Simulation summary

r2SCAN+rVV10 predicts that Bi2OS2 (C2/m) has an electron effective mass m* of 0.28 m_e.
LDA predicts that a sheet of ScSiSe3 (R-3) (1 layer) has an electron effective mass m* of 0.66 m_e.
TASK gives AlGa5N3Sb3 (Cm) an electron effective mass m* of 0.12 m_e.
MVS predicts that Rb2KNb3O9 (P3m1) has an electron effective mass m* of 1.22 m_e.
LDA predicts that BaSrCa2Sb2O (I4mm) has an electron effective mass m* of 0.15 m_e.
PBEsol gives TaSbO5 (Pmc21) an electron effective mass m* of 0.47 m_e.
mBEEF predicts that ordered MgS0.2Te0.8 (I-4m2) has an electron effective mass m* of 0.29 m_e.
PBEsol gives HgCd2MgSe4 (I-42m) an electron effective mass m* of 0.07 m_e.
HISS predicts that ScLuS2Br2 (Pmm2) has an electron effective mass m* of 2.01 m_e.
r²SCAN gives Ag4Sr4Te3SBr4 (I4mm) an electron effective mass m* of 0.25 m_e.
LDA gives ordered Si0.5Ge0.5S2 (I4_1/a) an electron effective mass m* of 0.33 m_e.
GAM gives Ba2GeTe4 (P2_1/m) (remark: doubtful) an electron effective mass m* of 0.75 m_e.
TASK predicts that Ag2RbCsS6 (C2) has an electron effective mass m* of 0.84 m_e.
mBEEF gives AuAgBaF12 (Pmm2) an electron effective mass m* of 1.81 m_e.
PBEsol gives Zn2Cd2MgS5 (Imm2) an electron effective mass m* of 0.17 m_e.
r²SCAN gives K4AsP3H4 (P1) an electron effective mass m* of 0.49 m_e.
r2SCAN+rVV10 predicts that TiLu2MgO6 (R-3) (remark: doubtful) has an electron effective mass m* of 2.84 m_e.
rVV10 gives a free-standing 2D crystal of HfTl2Se3 (P2_1/m) (2 layers) (remark: doubtful) an electron effective mass m* of 0.53 m_e.
r²SCAN gives HgBa2PSb (P2_1/m) (remark: doubtful) an electron effective mass m* of 0.50 m_e.
r²SCAN gives ordered NaCl0.8Br0.2 (C2/m) an electron effective mass m* of 0.39 m_e.
HSEsol predicts that K2LiAlP2 (Ibam) has an electron effective mass m* of 0.52 m_e.
r2SCAN+D3(BJ) predicts that a sheet of CuAsF5 (C2/c) (1 layer) (remark: not the ground state; doubtful) has an electron effective mass m* of 1.82 m_e.
r2SCAN+D3(BJ) gives ordered AtBr0.5Cl2.5 (Cm) (remark: doubtful: it relaxed to a cell whose proportions differ from the given one's by over 8%) an electron effective mass m* of 1.15 m_e.
SCAN predicts that BiSbSTe2 (Cm) has an electron effective mass m* of 0.20 m_e.